tetragonal Ni₄Rh₃ (No. 139) by DFT-LDA (remark: doubtful: it includes the strain energy of another functional's geometry) -> formation energy 0.10 eV atom⁻¹
orthorhombic SSc₃Se₂ (No. 71) by r2SCAN meta-GGA -> a-axis length 3.804 Å, unit-cell edge length b 5.345 Å, lattice parameter c 11.51 Å, ρ 4.608 g/cc, mean nearest-neighbour distance 2.611 Å, minimum interatomic distance 2.538 Å